Computed values

* ZrPt$_{5}$Si (zirconium platinum silicide) in P4/mmm, No. 123: r²SCAN states at Fermi level with spin-orbit coupling 0.17 per eV per atom, cohesive energy with spin-orbit coupling 6.11 eV/atom
* Sr$_{2}$Ni$_{3}$AgSb$_{4}$ (strontium nickel silver antimonide) in P-4m2, No. 115: r²SCAN states at Fermi level with spin-orbit coupling 0.45 per eV per atom
* La2NiIr3Sb4 in P-4m2: r²SCAN states at Fermi level with spin-orbit coupling 0.67 per eV per atom
* TaCrGaC (tantalum chromium gallium carbide) in P6$_{3}$mc, No. 186: r²SCAN states at Fermi level with spin-orbit coupling 0.33 per eV per atom